First-principles data

We ran r2SCAN+U on CrFeO5Sr2 (0 1 0) in Pmc21 (on: anion) and found that its anion-site hydrogen adsorption energy ΔE_ads is -1.20 eV. When BiLuMg2O6 (11-20) in R3 (on: anion) is calculated with r²SCAN, the anion-site hydrogen adsorption energy ΔE_ads is -2.58 eV. We ran r²SCAN on the (110) surface of CmZrO4 in Fd-3m (on: anion) and found that its anion-site hydrogen adsorption energy ΔE_ads is -1.22 eV. When MnO6TeZn (0001) in P312 (on: anion) is calculated with r2SCAN+U, the anion-site hydrogen adsorption energy ΔE_ads is -1.09 eV. We ran r2SCAN+U on Mg4Mo3O12 (0 0 1) in Pnma and found that its anion-site hydrogen adsorption energy ΔE_ads is -0.42 eV. When O6V2Zn (0 1 0) in Pbcn is calculated with r²SCAN, the anion-site hydrogen adsorption energy ΔE_ads is -0.67 eV. We ran r²SCAN on inverse spinel Fe2MgO4 (1 1 0) in Imma (on: anion) and found that its anion-site hydrogen adsorption energy ΔE_ads is -1.74 eV. When B-O5V2 (1 1 1) (on: anion) is calculated with r2SCAN+rVV10, the anion-site hydrogen adsorption energy ΔE_ads is -1.07 eV. When Gd4Hf2NiO12 (0 2 -1) in P-1 (on: anion) is calculated with r²SCAN, the anion-site hydrogen adsorption energy ΔE_ads is -2.46 eV. When Ca3CoNaO6 (11-20) in R-3c (on: anion) is calculated with r²SCAN, the anion-site hydrogen adsorption energy ΔE_ads is -2.08 eV. When Ba3MoO6 (0 0 1) in P21/c (on: anion) is calculated with r²SCAN, the anion-site hydrogen adsorption energy ΔE_ads is -0.22 eV. When orthorhombic GdO3Ti (1 0 0) is calculated with r2SCAN+U, the anion-site hydrogen adsorption energy ΔE_ads is 0.67 eV. We ran r2SCAN+U on NiO24Ti11 (1 0 0) in Immm (on: anion) and found that its anion-site hydrogen adsorption energy ΔE_ads is -2.76 eV. We ran r²SCAN on Li11O16Ti5 (1 -1 2) in P-1 and found that its anion-site hydrogen adsorption energy ΔE_ads is -2.15 eV.